{"compound": "Sn6Se3S2", "space_group": "C2/m", "method": "DFT-r2SCAN", "remark": "doubtful: the cell and its end members may not have kept one structure", "mixing enthalpy with respect to C2/m Sn6S5 and C2/m Sn6Se5 [meV/atom]": -6.539}